First-principles data

(01-11) Ag1 Bi2 Pt1 surface [P-3m1, #164] by r2SCAN+rVV10 → workfunction 4.30 eV
Lu2Ag2Sn [P4/mbm], (221) surface by r²SCAN → workfunction 3.58 eV